Simulation summary

When SiSTe (P2/m) is calculated with DFT-r2SCAN, the density of states within about 0.2 eV of the Fermi energy is 0.146 states/eV per atom.

When OsS₂Br₁₂ (C2/m) (at the lattice parameters of OsSe₂Br₁₂) is calculated with r2SCAN+rVV10, the largest local spin magnetic moment μ_spin is 1.293 Bohr magnetons.